According to detailed balance with unit sticking on rev-vdW-DF2, SiHF3* on Si-terminated t-MoSi2(112) (remark: this method missed its lab check on binding energies) has a lg(k_des/s⁻¹) at T = 200 °C of 13.1, a lg(k_des/s⁻¹) at T = 300 °C of 13.4 and a lg(k_des/s⁻¹) at T = 400 °C of 13.5. According to detailed balance with unit sticking on r²SCAN+rVV10//rev-vdW-DF2, CH3 adsorbed on Ru(10-15) (remark: the same calculation in rev-vdW-DF2 missed its lab check on binding energies) has a lg(k_des/s⁻¹) at T = 200 °C of -10.7, a lg(k_des/s⁻¹) at T = 300 °C of -6.0 and a lg(k_des/s⁻¹) at T = 400 °C of -2.8. According to detailed balance with unit sticking on RPBE//rev-vdW-DF2, SiH3OC(CH3)(CHC(CH3)(O)) adsorbed on Mo(111) (remark: the same calculation in rev-vdW-DF2 missed its lab check on binding energies; a lower, chelated state may have been missed) has a lg(k_des/s⁻¹) at T = 200 °C of -0.1, a lg(k_des/s⁻¹) at T = 300 °C of 3.3 and a lg(k_des/s⁻¹) at T = 400 °C of 5.7. At the detailed balance with unit sticking on RPBE//rev-vdW-DF2 level, atomic Cl adsorbed on Si-terminated C54-TiSi2(111) (remark: the same calculation in rev-vdW-DF2 missed its lab check on binding energies) shows a lg(k_des/s⁻¹) at T = 200 °C of -16.0, a lg(k_des/s⁻¹) at T = 300 °C of -10.8 and a lg(k_des/s⁻¹) at T = 400 °C of -7.1.